Formula  Functional  Remark  Result
the gas-phase reaction Al(iBu)3 → AlH(iBu)2 + Me2C=CH2  r2SCAN-D4//PBE0-D3(BJ)  the same calculation in ωB97M-V missed its lab check; the saddle lies below the separated products  one-step enthalpic barrier at 298 K 86.5 kJ/mol
the gas-phase protolysis Zn(C2H5)2 + CH3OH → Zn(C2H5)(CH3O) + C2H6  r2SCAN-D4//ωB97X-D3(BJ)  the same calculation in ωB97M-V missed its lab check on activation energies  ΔH‡(298 K) relative to separated reactants on the singlet surface 43.8 kJ/mol